First-principles data

* bixbyite indium oxide, Si_i, 1E20 defects/cc, defect charge +4, free-carrier scattering off: PBEsol (partly with r2SCAN force constants) + T-matrix and Boltzmann transport (remark: the same calculation in r2SCAN missed its lab check on dopants that give free carriers; the defect's scattering is probably a little low) lattice thermal conductivity reduction at 300 K 37 %, excess thermal resistivity at 300 K 46 m K/kW
* zinc-blende GaAs [F-43m], interstitial Cl, charge +1, no free-carrier scattering, 1e20 defects/cm³: r2SCAN + T-matrix and Boltzmann transport (remark: this method missed its lab check on dopants that give free carriers; the defect's scattering is probably a little low; rough, as an atom is too loosely held to be harmonic) lattice thermal conductivity reduction at 300 K 47 %, excess thermal resistivity at 300 K 21 m K/kW
* 4H-silicon carbide [P63mc, hexagonal], Ta_C, 4H phase, Ta displaced from the quasi-cubic C site into an interstitial-vacancy-like geometry, +3 charge state, 1×10²⁰ defects per cm³, without phonon-electron scattering, isotropic average: PBEsol (partly with r2SCAN force constants) + T-matrix and Boltzmann transport (remark: the same calculation in r2SCAN missed its lab check on dopants that give free carriers; the defect's scattering is probably a little low; from a small supercell, whose images affect the defect strongly) lattice thermal conductivity reduction at 300 K 79 %, excess thermal resistivity at 300 K 9.1 m K/kW
* indium gallium zinc oxide (ZnInGaO4) [R3m, rhombohedral], Ce_Zn, ordered approximant, 1e20 defects/cc, each with charge +2, excl. free-carrier scattering, directional avg.: r2SCAN + T-matrix and Boltzmann transport (remark: this method missed its lab check on dopants that give free carriers; the defect's scattering is probably a little low; the real, disordered material conducts heat much less well; probably a little high, from the phonon mesh) lattice thermal conductivity reduction at 300 K 42 %, excess thermal resistivity at 300 K 30 m K/kW
* wurtzite ZnO [P63mc], Rh on Zn's site, neutral, 3 unpaired electrons, 1e20 defects/cm³, averaged over directions: r2SCAN + T-matrix and Boltzmann transport (remark: this method missed its lab check; leaves out scattering by the defect's spin or reorientation) lattice thermal conductivity reduction at 300 K 35 %, excess thermal resistivity at 300 K 11 m K/kW